{"formula": "InGaSn₂", "sg": "P4/mmm", "case": "Cd_{Ga} defect, site fraction 1/8", "xc": "DFT (r2SCAN)", "remark": "doubtful: the cells may differ in a second way, such as a distortion that only some of them made, so their differences needn't come from the stated change", "average distance from the impurity site to the 12 nearest atoms [Å]": 3.228, "relative variation of the volume per atom [%]": 0.517}
{"formula": "Hf₄VS₉Te", "sg": "P3m1", "case": "neutral v_{S} defect (site 2 of 9), 45 atoms/cell", "xc": "PBEsol+DMFT", "largest lasting magnetic moment of any d shell in the paramagnetic regime [Bohr magnetons]": 1.620, "max. instantaneous d moment [Bohr magnetons]": 2.315}